[HSE] beta-TeO₃, oxygen vacancy: (-/2-) defect level above the top of the valence band = 2.77 eV, (-/2-) defect level below the bottom of the conduction band = 0.16 eV
[HSE] KSi2P3 (C2/c), P vacancy, site 8f at 0.15 0.32 0.82: (+/0) defect level above the top of the valence band = 0.67 eV, (+/0) defect level below the bottom of the conduction band = 1.02 eV, (0/-) defect level above the top of the valence band = 1.09 eV, (0/-) defect level below the bottom of the conduction band = 0.59 eV
[r²SCAN] Hf₀.₂₃₃Mg₀.₇₆₇Rh (Pm3̄m), random-alloy phase: mixing enthalpy ΔH_mix = -151.4 meV/atom, Ω (regular solution model) = -1.692 eV per shared site, mass per unit volume = 8.86 g/cm³, unit-cell volume increase over the Vegard value = -0.1 %
[r2SCAN+rVV10] BaGeSiS₄ (P2₁/m), (110) surface, terminated by S over S and BaGe: scalar surface stress ½ Tr f (positive if tensile) = -0.1 N/m
[r2SCAN with HSE06 band edges] CaO₂ (C2/c), oxygen vacancy: spectral width of the emission at room temperature (e⁻ capture, initial q = -1) = 0.78 eV
[r²SCAN] AuSr₂N (Cmcm), dilute Si impurity (remark: it replaces Sr; with a chemical potential of -0.72 eV for the replaced atom): E_sol relative to the pure solute element = -2.79 eV
[DD-RSH-CAM] paratellurite (TeO₂), substitutional fluorine impurity at the oxygen site: (+/-) defect level above the top of the valence band = 3.23 eV, (+/-) defect level below the bottom of the conduction band = 1.71 eV
[r²SCAN] Ag₃F₈ (P2₁/c), (101̄) surface, terminated by half a layer of Ag over AgF₃, from the bulk band edges: electron affinity = 7.51 eV
[r2SCAN+rVV10 with HSE06 band edges] GeSb₂Te₄ (R3m), interstitial antimony, in the growth that favours it most (remark: further charges may be stable): defect formation energy at mid-gap = 1.64 eV
[r²SCAN] Mo₆SnSe₈ Chevrel phase, (011̄2) surface, terminated by Se over half a layer of Se and Mo: scalar surface stress ½ Tr f (positive if tensile) = 0.2 N/m
[r2SCAN+rVV10 with HSE06 band edges] Pb2Ti3O8 (C2/m), interstitial H, in the growth that favours it most: defect formation energy at mid-gap = 0.60 eV
[r2SCAN with HSE06 band edges] ZnBaP₂O₇ (P1̄), zinc-on-barium antisite defect: free-to-bound emission linewidth at room temperature (hole capture in charge state -1) = 0.78 eV